DFT results

Task: estimate the r²SCAN result for Nb₃GaC [Cmcm].
Answer: formation energy -0.6 eV per atom

Task: estimate the r²SCAN+rVV10 result for a film of monoclinic MoO₂(010) on tetragonal MnGa(101).
Answer: work of separation 1.42 J/m^2, minimum atom–atom distance between film and substrate 2.00 Å and interfacial contact potential 1.63 eV

Task: estimate the r²SCAN+rVV10 result for a film of fcc Ag(110) on cubic TiCoSb(110), lattice match 3 (remark: this method failed a lab check: work of separation).
Answer: work of separation 1.97 J/m^2

Q: What does a dielectric-dependent hybrid + SOC give for PbZr0.25Ti0.75O3/PbSnO3 on KTaO3(001) (remark: this method failed a lab check: barrier for electrons)?
A: The conduction band step from PbZr₀.₂₅Ti₀.₇₅O₃ to PbSnO₃ is 0.230 eV.

Task: estimate the r²SCAN+rVV10 result for Ce(111)/TiN(110).
Answer: work of separation 3.43 J/m^2, metal–substrate work of adhesion Wa (not exceeding 2σ_metal) 2.87 J/m^2, wetting angle 0 ° and equilibrium interfacial distance d0 2.24 Å

Task: estimate the r²SCAN+rVV10 result for a film of fcc Pt(100) on hexagonal GdInO₃(101̄0).
Answer: minimum atom–atom distance between film and substrate 2.05 Å and interface dipole barrier 1.69 eV

Task: estimate the r²SCAN+rVV10 result for a film of β-SiB₃(010) on cubic Xe(110).
Answer: work of separation 0.128 J/m^2, minimum atom–atom distance between film and substrate 3.73 Å and interface dipole barrier 0.266 eV

Task: estimate the r²SCAN+rVV10 with HSE06 band edges result for orthorhombic Ag₂GeS₃(010) on cubic Si(111).
Answer: valence band step from Si to Ag₂GeS₃ -0.0471 eV and conduction band step from Si to Ag₂GeS₃ 0.458 eV

Task: estimate the r²SCAN result for a Nb₃Hf gate electrode on a-ZrO₂ (remark: a learned potential made the glass; this method failed a lab check: effective work function on HfO₂).
Answer: effective gate work function φm,eff 3.88 eV

Q: What does r²SCAN+rVV10 with HSE06 band edges give for cubic BP(110) on skutterudite CoSb₃(110)?
A: The valence band step from CoSb₃ to BP is -0.306 eV and the conduction band step from CoSb₃ to BP is 0.850 eV.

Q: What does r²SCAN+rVV10 give for a film of monoclinic Pt₃Si(101̄) on cubic MgAu(110)?
A: The work of separation is 2.67 J/m^2, the minimum atom–atom distance between film and substrate is 2.35 Å and the interfacial contact potential is 1.10 eV.

Q: What does r²SCAN+rVV10 give for I4/mcm W2B(001) on I4/mmm K2MgH4(001)?
A: The minimum atom–atom distance between film and substrate is 1.78 Å and the interface dipole barrier is 4.26 eV.